| Compound | Space group | Method | Result | observed |
|---|---|---|---|---|
| ThSiI | P-3m1 | optB86b-vdW | formation energy per atom -0.97 eV per atom | - |
| rhombohedral InBO$_{2}$ | R3 | HSE06 hybrid DFT | computed smallest direct gap 0.73 eV | - |
| tetragonal Zr$_{4}$NbSiB$_{2}$ | I4/mcm | r2SCAN meta-GGA | formation energy per atom -0.64 eV per atom | - |
| Si5B2Se | I-42m | DFT (PBE) | net spin moment 0.00 μB per atom | - |
| trigonal LaSnI | P$\bar{3}$m1 | r2SCAN+rVV10 | formation energy per atom -1.15 eV per atom | - |
| LiW2BO8 | P2 | r2SCAN meta-GGA | net spin moment 0.00 μB per atom | - |
| tetragonal TaMn$_{4}$Ni | P4/mmm | r2SCAN meta-GGA | cell volume per atom 14.2 Å³/atom | - |
| hexagonal Na$_{2}$CuP | P6$_{3}$/mmc | HSE06 with spin-orbit coupling | E$_{g}$ (HSE06+SOC) 0.52 eV; signed inversion gap at the HSE06 level (positive if normal, negative if inverted) 0.52 eV | - |
| cubic CsPbBr3 | Pm-3m | an optimally tuned hybrid with spin-orbit coupling | computed electronic band gap 1.58 eV | - |
| cubic MnO$_{2}$ | Pa$\bar{3}$ | r2SCAN meta-GGA | theoretical density 5.67 g cm⁻³; E$_{compound}$ − E$_{competing}$ phases 171 meV/atom; atomisation energy per atom 4.81 eV per atom | MnO2 (phase not stated): cohesive energy 1299.1 kJ/mol (298.15 K, atomisation enthalpy at 298 K); MnO2 (pyrolusite, P42/mnm): density 5.03 g/cm³ (298 K) |
| monoclinic Er$_{11}$Au$_{3}$ | P2$_{1}$/m | a learned potential, on a structure that the potential relaxed and DFT didn't | MLIP-relaxed volume (no DFT relaxation) 26.39 Å³/atom; energy of formation ΔE$_{f}$ from a machine-learned interatomic potential at the geometry optimized with that potential rather than DFT -0.355 eV per atom; MLP-predicted formation energy with respect to competing phases for a structure relaxed by the MLP only, without DFT 46 meV/atom | - |
| hexagonal LaRu$_{3}$SiB | P$\bar{6}$m2 | r2SCAN meta-GGA | formation energy per atom -0.54 eV per atom | - |
| MgZn2-type HfMn$_{2}$ | - | DFT (PBE) | bulk modulus 183 GPa | - |
| pyrargyrite Ag$_{3}$SbS$_{3}$ | - | r2SCAN+rVV10 | formation energy per atom -0.13 eV per atom | formation enthalpy -141 kJ/mol, or -0.209 eV/atom (298 K, EMF) |
| trigonal Eu$_{3}$Cu$_{2}$Zn$_{2}$P$_{4}$ | P$\bar{3}$m1 | r2SCAN meta-GGA | bulk modulus 76 GPa | - |
| orthorhombic NaBeN | Cmce | r2SCAN+rVV10 | theoretical density 2.39 g cm⁻³; E$_{compound}$ − E$_{competing}$ phases -42 meV/atom; atomisation energy per atom 4.05 eV per atom | - |